Crystal & Symmetry & Method & ΔH_f [eV/atom] \\
\hline
Ca3Fe2O4Cl2 & I4/mmm, #139 & r2SCAN+rVV10 & -2.4 \\